{"compound": "TaMo2", "space_group": "Cmcm", "method": "EAM (force field)", "remark": "without LO-TO splitting", "ω_max(Γ) [1/cm]": 254}
{"compound": "ordered Mo0.75W0.25Si2", "space_group": "#71", "method": "PET-MAD-S 1.6 (machine-learned potential)", "remark": "without LO-TO splitting", "ω_max(Γ) [1/cm]": 432}
{"compound": "NiAuSn8", "space_group": "C222", "method": "LDA", "remark": "without LO-TO splitting", "ω_max(Γ) [1/cm]": 177}
{"compound": "Al4P3As", "space_group": "R3m", "method": "PBEsol", "remark": "without LO-TO splitting", "ω_max(Γ) [1/cm]": 454}
{"compound": "Sc3Ga2N5", "space_group": "C2/m", "method": "SevenNet-0 (machine-learned potential)", "remark": "without LO-TO splitting", "ω_max(Γ) [1/cm]": 608}
{"compound": "ordered NiGe0.5Si0.5", "space_group": "#11", "method": "PET-OMat-S (machine-learned potential)", "remark": "without LO-TO splitting", "ω_max(Γ) [1/cm]": 375}
{"compound": "ordered Hf0.5Zr0.5PCl", "space_group": "#6", "method": "PET-OMat-S+D3(BJ) (machine-learned potential)", "remark": "without LO-TO splitting", "ω_max(Γ) [1/cm]": 356}
{"compound": "ScInO3", "space_group": "R-3", "method": "PBEsol", "remark": "without LO-TO splitting", "ω_max(Γ) [1/cm]": 617}
{"compound": "Co4Cu", "space_group": "Immm", "method": "PET-OMat-S (machine-learned potential)", "remark": "without LO-TO splitting", "ω_max(Γ) [1/cm]": 257}
{"compound": "Cu2InAlO4", "space_group": "C2/m", "method": "SevenNet-l3i5+D3(BJ) (machine-learned potential)", "remark": "without LO-TO splitting", "ω_max(Γ) [1/cm]": 718}
{"compound": "ZrNb2", "space_group": "#69", "method": "PET-OMAD-S (machine-learned potential)", "remark": "without LO-TO splitting", "ω_max(Γ) [1/cm]": 184}
{"compound": "ordered LiTa0.5Nb0.5O3", "space_group": "#38", "method": "MACE-MPA-0 (machine-learned potential)", "remark": "without LO-TO splitting", "ω_max(Γ) [1/cm]": 821}
{"compound": "In2CS", "space_group": "R3m", "method": "PET-OMAD-S (machine-learned potential)", "remark": "without LO-TO splitting", "ω_max(Γ) [1/cm]": 524}
{"compound": "VWSi4", "space_group": "Cmmm", "method": "PBEsol", "remark": "without LO-TO splitting", "ω_max(Γ) [1/cm]": 433}
{"compound": "TaVN2", "space_group": "#44", "method": "MACE-MPA-0 (machine-learned potential)", "remark": "without LO-TO splitting", "ω_max(Γ) [1/cm]": 471}
{"compound": "PdNi2", "space_group": "#164", "method": "PBE", "remark": "without LO-TO splitting", "ω_max(Γ) [1/cm]": 255}
{"compound": "HfZrN2", "space_group": "I41/amd", "method": "PET-OMat-S (machine-learned potential)", "remark": "without LO-TO splitting", "ω_max(Γ) [1/cm]": 487}
{"compound": "Ni4InSb", "space_group": "#187", "method": "PBE", "remark": "without LO-TO splitting", "ω_max(Γ) [1/cm]": 245}
{"compound": "Ga4AlAs5", "space_group": "I-4", "method": "PBEsol", "remark": "without LO-TO splitting", "ω_max(Γ) [1/cm]": 345}
{"compound": "MnFe2Co", "space_group": "#156", "method": "PET-OMat-S (machine-learned potential)", "remark": "without LO-TO splitting", "ω_max(Γ) [1/cm]": 274}
{"compound": "MnCoS2", "space_group": "#166", "method": "MACE-MPA-0 (machine-learned potential)", "remark": "without LO-TO splitting", "ω_max(Γ) [1/cm]": 217}
{"compound": "Bi4Sb2Te9", "space_group": "C2/m", "method": "PET-MAD-S 1.6+D3(BJ) (machine-learned potential)", "remark": "without LO-TO splitting", "ω_max(Γ) [1/cm]": 162}
{"compound": "Ti3CN2", "space_group": "#12", "method": "PBEsol", "remark": "without LO-TO splitting", "ω_max(Γ) [1/cm]": 663}
{"compound": "TiNi2AuZn2", "space_group": "#99", "method": "PET-OMat-S (machine-learned potential)", "remark": "without LO-TO splitting", "ω_max(Γ) [1/cm]": 228}